Computed values

Ge(001)-(2×1) slab with the remaining surface sites passivated by hydrogen, gain peak (mostly the symmetric B-H stretch of BH2 bonded to two Ge) in the infrared difference spectrum (after less before, reacting groups only, field normal to the surface, 20 cm-1 line width) of the step B2H6(g) → BH3* + BH3(g) (at the two atoms of one dimer (bare Ge and bare Ge)), 2.6 nm² supercell / r²SCAN+rVV10 (remark: the product may have lower forms) / wave number (harmonic) 2520 cm⁻¹
hexagonal lanthanum oxide, (Al(La) + N(O)) complex, charge 0, spin 1/2, on the O site with 6 La at a mean 2.73 Å, about Cs symmetry, nucleus: La with 6 O at 2.39 to 2.74 Å and 1 N at 2.43 Å, 2.43 Å from the atom with the most spin / HSE06 (remark: this charge is never the stable one; the isotropic part lacks core polarization) / isotropic HFCC for lanthanum-139 264 MHz / ¹³⁹La dipolar hyperfine term A_dip (A∥ = A_iso + 2A_dip) 61.4 MHz
amorphous Ga-Zn-O with Ga:Zn = 2:1, Ga atom (with a share of the trapped electrons; neighbours O at 1.85, 1.85 and 2.19 Å; nearest metal Zn at 2.39 Å; 2.82 Å from the defect) at interstitial H (charge -1; as a hydroxyl; nearest metals Ga at 2.5 Å, Zn at 2.5 Å, Ga at 2.5 Å, Ga at 2.7 Å and Ga at 2.8 Å) / r2SCAN (remark: such values missed their lab check; a learned potential made the glass; metals trap two of the electrons) / ⁷¹Ga C_Q 43.1 MHz / EFG tensor asymmetry 0.55
GaN (gallium nitride), (F(N) + V(Ga)) complex, ground-state configuration in each charge state / HSE06 (remark: the spin is unsure; not checked against measurements) / CTL (+1/0) referenced to the valence band edge, cell volume changed hydrostatically by -1.5% 1.103 eV / CTL (+1/0) referenced to the valence band edge, cell volume changed hydrostatically by +1.5% 1.137 eV / thermodynamic transition level ε(+1/0) relative to the valence band maximum under -2% biaxial strain in the (001) plane 0.982 eV / thermodynamic transition level ε(+1/0) relative to the valence band maximum under +2% biaxial strain in the (001) plane 1.087 eV / defect level E(+1/0) − Ev in the most stable orientation, uniaxially stressed along [100] to -1% strain 1.061 eV / defect level E(+1/0) − Ev in the most stable orientation, uniaxially stressed along [100] to +1% strain 1.101 eV
amorphous In-Ga-O with In:Ga = 1:5, O atom (bonded to 3 In and 1 Ga; to 2 In and 1 Ga without the defect; 3.22 Å from the defect) at an O vacancy (charge +2; the missing O was bonded to 1 In and 2 Ga; nearest metals In at 2.3 Å, Ga at 2.5 Å, Ga at 2.9 Å, Ga at 3.1 Å and Ga at 3.3 Å) / HSE06 on r²SCAN geometries (remark: such values missed their lab check; a learned potential made the glass; includes a lasting rearrangement of the glass) / C_Q(¹⁷O) -3.20 MHz
amorphous In-Zn-O with In:Zn = 2:1, In atom (bonded to 5 O; to 6 O without the defect; 3.41 Å from the defect) at an O vacancy holding one H (charge +1; as H on metal; the missing O was bonded to 3 In; nearest metals In at 2.1 Å, In at 2.2 Å, In at 2.5 Å, Zn at 3.1 Å and Zn at 3.1 Å) / HSE06 on r²SCAN geometries (remark: such values missed their lab check, which had only other elements; a learned potential made the glass) / C_Q(¹¹⁵In) 254 MHz
amorphous In-Ga-O with In:Ga = 1:2, O atom (bonded to 2 In and 1 Ga at 1.81 to 2.35 Å), defect-free, melt-quenched sample 7 / HSE06 on r²SCAN geometries (remark: such values missed their lab check; a learned potential made the glass; the sign means little, as η is near 1) / C_Q(¹⁷O) 4.80 MHz
an O vacancy with added 2 H near the interface of monoclinic HfO2(001) on amorphous SiO2, 0.7 Å into the monoclinic HfO2 from interface 1 / HSE06 (remark: one site in one model; this method missed its lab check) / A_iso(177Hf) of the atom with the highest spin population, q = -1 23.3 MHz
amorphous SiO2 with 4.1 OH per nm², band of the Si-O stretch of O bonded to C and Si (mixed with the C-C stretch of CH3 bonded to C; one mode per cell) at the reacting site after the step O-H* + SiMe3(OEt) → O-SiMe2(OEt)* + CH4, 1.5 nm² cell / PBEsol (remark: not checked against measurements; one small patch, and a learned potential made the glass; the product may have lower forms; rough, from few k-points) / absolute IR intensity A per cell (E ∥ surface, both directions summed) 99 km/mol
clean (-111) face of HfO2 in the monoclinic phase, F atom (in F4W; bonded to W, and to Hf of the surface; F-W 2.02 Å, F-surface Hf 2.17 Å) of the adsorbed product of the step WF5* → WF4* + F* (earlier: WF6 dissociates at its bond to F), areal coverage of 0.76 per square nanometer / r²SCAN+rVV10 (remark: the product may have lower forms) / height z (z = 0 at the top heavy atom of the adsorbate-free surface) 1.3 Å
alpha-Al2O3 (R-3c), Zr on Al's site next to Zr on Al's site, charge +1, spin 1/2, about D3 symmetry, nucleus: O with 3 Al at 1.85 to 2.00 Å and 1 Zr at 2.02 Å, 2.02 Å from the atom with the most spin, mean of 6 alike / PBEsol on HSE06 geometries (remark: the sign means little, as η is near 1) / e²qQ/h for ¹⁷O 2.43 MHz
H2* dissociation to 2 H* on Ru(10-15) + 2.4 Me-amd/nm², 1.69 nm² cell, Me-amd: N,N'-dimethylacetamidinate / r²SCAN+rVV10//rev-vdW-DF2 (remark: the same calculation in rev-vdW-DF2 missed its lab check on clean surfaces' barriers; an adsorbed state may be short-lived; it may split as it lands) / ETS − EIS, with the adsorbed reactant as initial state 0.23 eV
interstitial H near the Ge(001)/GeO2 interface, 2.5 Å into the Ge from interface 2, bonded to 1 O at charge +1, bonded to 1 Ge at charge -1, Fermi level at the VBM of Ge, against H2 molecules / HSE06 (remark: one site in one model; includes a wider rearrangement of the stack; not converged with the cell's size; its depth differs with its charge; not checked against measurements) / E_form(q = +1) 1.00 eV
SiHCl2(ads) on (Ni,Si)-terminated NiSi(111) with preadsorbed Ni (7.8 nm⁻²), 1.16 nm² surface supercell / rev-vdW-DF2 (remark: an adsorbed state may be short-lived) / nearest-neighbour Cl_ads–Ni_surf distance 2.34 Å / nearest-neighbour Si_ads–Ni_surf distance 2.20 Å / longest Cl–Si bond in the adsorbed species 2.22 Å / silicon–hydrogen bond length in the adsorbate 1.49 Å
non-crystalline InGaZnO4, O atom (bonded to 3 In; 3.11 Å from the defect) (the lower in coupling of 2 such) at an O vacancy with one H 2.6 Å away (charge -1; as H on metal; the missing O was bonded to 1 In, 1 Ga and 1 Zn; the metals nearest to the vacant site are In at 1.5 Å, Ga at 1.6 Å, Ga at 2.6 Å, Ga at 3.5 Å and Ga at 3.6 Å) / HSE06 on r²SCAN geometries (remark: such values missed their lab check; a learned potential made the glass; the structure isn't a minimum in HSE06; metals trap two of the electrons, and in HSE06 such forms are almost never as stable as charge +1) / C_Q(¹⁷O) 5.18 MHz
breakdown of Al(CH3)3* into Al(CH3)2* and CH3* on an Mo(110) surface carrying a preadsorbed Cl layer of 5.3 atoms per nm², 1.12 nm² surface supercell / rev-vdW-DF2 (remark: this method missed its lab check on clean surfaces' barriers; an adsorbed state may be short-lived; the layer rearranges into a higher form than its reference, and a lower one may exist) / ETS − EIS, with the adsorbed reactant as initial state 0.18 eV
SiH3(NMe2) adsorbed on bare monoclinic WO3(001), associative (non-dissociative) adsorption at 0.92 nm⁻² / HSE06-D3//r²SCAN+rVV10 (remark: not checked against measurements; at best metastable, as a reacted form is lower in r2SCAN+rVV10) / energy of adsorption, negative when adsorption is favorable -1.03 eV
NbB2 (P6/mmm), Si on B's site / PBEsol on r²SCAN geometries (remark: not checked against measurements) / Si impurity formation energy, referenced to bulk Si and bulk B 3.08 eV
amorphous Ga-Zn oxide (Ga:Zn = 5:1), O atom (bonded to 3 Ga; 3.53 Å from the defect) at interstitial H (charge +1; as a hydroxyl; nearest metals Ga at 2.3 Å, Ga at 2.4 Å, Ga at 2.7 Å, Ga at 2.9 Å and Ga at 3.1 Å) / r2SCAN (remark: such values missed their lab check; a learned potential made the glass) / C_Q(¹⁷O) 5.16 MHz / EFG tensor asymmetry 0.73
reaction SiH3N(CH3)2* → N(CH3)2* + SiH3* on Ru/Si-terminated CsCl-type RuSi(110) precovered with 6.2 CO per nm², 0.97 nm² surface supercell / harmonic transition-state theory on RPBE//rev-vdW-DF2 (remark: the surface itself rearranges; an adsorbed state may be short-lived; no saddle was found on the path; may be too fast, as any rise to the separated fragments isn't counted; the reactant is unbound in this method, so this means little) / log10 of the rate constant of the forward reaction in s⁻¹ at 200 °C 6.6 / log10 of the rate constant of the forward reaction in s⁻¹ at 300 °C 7.9 / log10 of the rate constant of the forward reaction in s⁻¹ at 400 °C 8.9
Si(100)-(2×1):H (one H per dimer atom), reaction Si-H* + AlMeCl2 → Si-AlCl2* + CH4 (ligand exchange on a hydrogen-ended surface), 1.18 nm² surface cell / r²SCAN+rVV10 (remark: not checked against measurements) / initial-state adsorption energy ΔE_ads (negative if energetically favourable) -0.67 eV / net energy change from isolated reactants to isolated products -0.59 eV / reaction energy ΔE from non-interacting reactants to adsorbed products, desorption not included -0.79 eV / E_des of the gas-phase product 0.19 eV
aqueous-phase oxidation of Ga(OH)2(H2O)-PH2 (a model cluster for GaP) with H2O2 at the Ga-P bond, 3 extra explicit H2O, [etchant] = 1 M, multistep oxidation pathway / ωB97M-V/SMD//B3LYP-D4 (remark: this method missed its lab check; the change with temperature is unreliable; probably too high, as this functional overestimates saddles with a long O-O bond; the metal has fewer neighbors than in many solids, so may react far more easily than its film; the metal may hold too few waters; ωB97M-V's barriers on metals are below measured ones) / ΔG‡(80 °C, largest rise from reactants or any earlier minimum) 107.0 kJ/mol / log₁₀(k_TST/s⁻¹) per bond (80 °C, [etchant] = 1 M) -3.0
β-Si3N4(0001) at surface densities of 6.0 F nm⁻² and 6.0 NH nm⁻², etch step (*N)2SiF2 + HF(g) + HF(g) → (*N)SiF3 + *NH + HF(g) (HF breaking the Si-N back bond, with a second HF as the proton's relay; once the site has reacted with 1 HF; the site also has a dative bond to *NH2), 1.50 nm² supercell / transition-state theory on rev-vdW-DF2//r²SCAN+rVV10 (remark: r2SCAN+rVV10 missed its lab check on barriers; a higher saddle may lie on the way; a lower path may exist) / common logarithm of the rate coefficient in s⁻¹ for crossing the barrier from the adsorbed state at 25 °C -13.9 / common logarithm of the rate coefficient in s⁻¹ for crossing the barrier from the adsorbed state at 250 °C -2.9 / common logarithm of the rate coefficient in s⁻¹ for crossing the barrier from the adsorbed state at 600 °C 2.9
cyclo[C(CH2)CHCHCHCH]* on Hf/N-terminated HfN(100) / rev-vdW-DF2 (remark: this method missed its lab check) / Ead (negative = bound) -3.27 eV / formation energy with CH4(g) and H2(g) as reference states 4.57 eV